Formula & Space group & Method & Formation energy [eV/atom] \\
\hline
Mg5HfNb5BO21 & Cc & r²SCANh & -2.95 \\